KHBr2 [P63/mmc]; PBEsol; static permittivity: 6.7
Li2HgCl3I [P1]; PBEsol; static permittivity: 7.2